Mg₃Te₈Zn₅ (Pmm2, #25), Pmm2-type order, 25% pairs of dissimilar atoms by PBEsol => energy relative to the Pmm2 order with 54% unlike pairs -4.781 meV/atom